First-principles data

[DFT-r2SCAN] tetragonal Ag2InBSe4 in I-4, (101) surface, terminated by Ag over Se, from the bulk band edges: EA = 4.5 eV
[r2SCAN+rVV10 with HSE06 band edges] monoclinic rubidium yttrium scandium telluride (Rb2YScTe4) in P2/m, point defect Sc_{Y}, growth conditions most conducive to defect formation: defect formation energy at the valence band maximum (q = 0) = -0.04 eV
[DFT-r2SCAN] spinel Cu2GeO4: V/N = 11 Å³/atom
[DFT-r2SCAN] hexagonal Mn3Ge in P63/mmc, (0001) surface, ending in Mn3Ge over Mn3Ge: scalar surface stress ½ Tr f (positive if tensile) = 0.5 N/m
[r2SCAN with HSE06 band edges] orthorhombic La2SiO4Se in Pbcm, point defect F_{Se}, growth conditions most conducive to defect formation (remark: further charges may be stable): formation energy with the Fermi level at midgap = 0.47 eV
[DFT-r2SCAN] monoclinic calcium iridium carbide (Ca3Ir2C) in C2/c, (111) surface, terminated by Ca over Ca and Ca: scalar surface stress ½ Tr f (positive if tensile) = 2.2 N/m
[r2SCAN with HSE06 band edges] Ag2ZnSnS4 in I-42m, Sr on Ag's site, in the growth that favours it most: defect formation energy at the valence band maximum (q = +1) = 0.45 eV, defect formation energy at the valence band maximum (q = 0) = 1.76 eV, defect formation energy at the valence band maximum (q = -1) = 3.14 eV
[DFT-HSE06] rhombohedral manganese scandium tin oxide (MnSc2SnO6) in R3, (01-12) surface, terminated by O over O and 2 Sc, from the bulk band edges: EA = 1.7 eV
[r2SCAN+rVV10] tetragonal silver cadmium aluminum selenide (AgCd2AlSe4) in I-42m, (101) surface, terminated by a half-occupied layer of Ag over Se: E_SS − E_V (filled surface states) = 0.12 eV, scalar surface stress ½ Tr f (positive if tensile) = -0.1 N/m
[DFT-r2SCAN] tetragonal dicobalt boride in I4/mcm, isolated Al solute atom (remark: it replaces Co): solution energy at the solubility limit = 0.54 eV, volume change of the host lattice = 1.9 Å³ per solute atom
[DFT-HSE06] orthorhombic CuGaSeS in I212121, (011) surface, terminated by Cu over Se, from the bulk band edges: EA = 3.9 eV
[r2SCAN+rVV10] rhombohedral Bi2AsTe in R-3m, (0001) surface, terminated by Bi over As: electron work function = 4.1 eV